compound, symmetry, system, measured, theory, calculated smallest direct gap [eV]
Mg3P2, P-3m1, -1% biaxial strain in the (0001) plane, unstrained Mg3P2 (Ia-3): band gap 1.6 eV (approximate value), DFT-r2SCAN, 2.596